formation of Rh(CH2CHCH2)(SiH2Cl)Cl(CO) from Rh(CH2CHCH2)(CO) and SiH2Cl2 by gas-phase oxidative addition by ωB97M-V//ωB97X-D3(BJ) → Eckart tunneling correction factor for the highest transition state at 100 °C 1, Eckart tunneling correction factor for the highest transition state at 200 °C 1, Eckart tunneling correction factor for the highest transition state at 300 °C 1, Eckart tunneling correction factor for the highest transition state at 400 °C 1